Calculations on the Nb-Co-Ir compound Nb4CoIr3 (space group I4/mmm, tetragonal) with DFT (PBEsol) yield a formation energy of -0.40 eV/atom.